DFT results

With r2SCAN, we obtain for a layered hexagonal MgMoN2(10-11) slab (Mg-terminated, with Mo beneath and, on the other side, Mo-terminated, with N beneath) a mean E_surf of 2.97 J m⁻² and a tensile surface stress averaged over both faces and all in-plane directions of 2.4 N/m.

Calculations on a Ba4Zr3TiO12(001) slab in No. 123 (BaO-terminated, with TiO2 beneath and, on the other side, ZrO2-terminated, with BaO, ZrO2, BaO and ZrO2 beneath) with r2SCAN yield a mean E_surf of 1.06 J m⁻², an occupied surface-state level above the bulk VBM of 0.70 eV, an onset of empty surface states below the bulk CB edge of 0.19 eV and a tensile surface stress averaged over both faces and all in-plane directions of 1.6 N/m.